- CrMo3Ru2 (space group R-3m, #166), -1.2% (11-20) biaxial strain: MACE-MPA-0 (machine-learned potential) (remark: without LO-TO splitting) highest zone-center phonon 246 cm-1
- Y2ZrN3 (space group P-3m1, #164), P = 16 GPa: GGA-PBEsol (remark: without LO-TO splitting) highest zone-center phonon 558 cm-1
- black orthorhombic CsPbI3, +0.5% (001) biaxial strain: HSE (remark: without LO-TO splitting) highest zone-center phonon 114 cm-1
- Ti3Rh2NiGaAl2 (space group Amm2): SevenNet-0 (machine-learned potential) (remark: without LO-TO splitting) highest zone-center phonon 273 cm-1
- PtCu3 (space group P63/mmc, #194): r²SCAN (remark: without LO-TO splitting) highest zone-center phonon 239 cm-1
- Pb2SiGe2 (space group Cm): r²SCAN (remark: without LO-TO splitting) highest zone-center phonon 354 cm-1
- GaAlPSb (space group Pmm2, #25): GGA-PBEsol (remark: without LO-TO splitting) highest zone-center phonon 396 cm-1
- LiAuTe (space group F-43m, #216): DFT-LDA (remark: without LO-TO splitting) highest zone-center phonon 241 cm-1
- ScPdAs (space group F-43m): GGA-PBEsol (remark: without LO-TO splitting) highest zone-center phonon 235 cm-1
- NS (space group P21/c, #14): PBEsol+D4 (remark: without LO-TO splitting) highest zone-center phonon 939 cm-1
- H2AlCl5 (space group P1, #1): HSE06+D3(BJ) (remark: doubtful: the cells may differ in a second way, such as a distortion that only some of them made, so their differences needn't come from the stated change; without LO-TO splitting) highest zone-center phonon 2856 cm-1
- Cr2Pt3 (space group I4/mmm, #139), in the unit cell of V2Pt3: PET-OMat-S (machine-learned potential) (remark: without LO-TO splitting) highest zone-center phonon 256 cm-1
- RbKHgP (space group P63mc, #186), in the unit cell of RbKNaP: PET-OMat-S (machine-learned potential) (remark: without LO-TO splitting) highest zone-center phonon 142 cm-1
- TiRh2Al (space group Fm-3m, #225): GGA-PBEsol (remark: without LO-TO splitting) highest zone-center phonon 308 cm-1
- InGa5NPBi4 (space group Pmm2, #25), in the unit cell of InGa5NPSb4: MACE-MPA-0 (machine-learned potential) (remark: without LO-TO splitting) highest zone-center phonon 495 cm-1
- Al2SiS (space group I-42d, #122): PET-MAD-S 1.6 (machine-learned potential) (remark: without LO-TO splitting) highest zone-center phonon 481 cm-1
- CaRu2GeAs (space group I4mm): r²SCAN (remark: without LO-TO splitting) highest zone-center phonon 283 cm-1
- Zr2GaC (space group P63/mmc, #194): HSE (remark: without LO-TO splitting) highest zone-center phonon 587 cm-1
- La3YO8 (space group Cm, #8): MACE-MPA-0 (machine-learned potential) (remark: without LO-TO splitting) highest zone-center phonon 885 cm-1
- Rh3Sn (space group Pm-3m): rev-vdW-DF2 (remark: without LO-TO splitting) highest zone-center phonon 215 cm-1
- CaAuP (space group P63/mmc, #194): SevenNet-l3i5 (machine-learned potential) (remark: without LO-TO splitting) highest zone-center phonon 238 cm-1
- Cu3Au2Sn (space group C2/m, #12): HSE (remark: without LO-TO splitting) highest zone-center phonon 181 cm-1
- NaCuC2 (space group P4/mmm, #123), +2% (110) biaxial strain: r2SCAN+D4 (remark: without LO-TO splitting) highest zone-center phonon 1947 cm-1
- PtTe2 (space group P-3m1, #164), under uniaxial strain of +1% in the [11-20] direction, other dimensions fixed: PET-OMat-S (machine-learned potential) (remark: without LO-TO splitting) highest zone-center phonon 169 cm-1